r2SCAN gives ScNi2H6 (P6/mmm, hexagonal) (treated as non-magnetic) a V/N of 6.8 Å³ per atom.
PBE predicts that Gd6FeSb2 (P-62m, hexagonal) has a V/N of 28.0 Å³ per atom.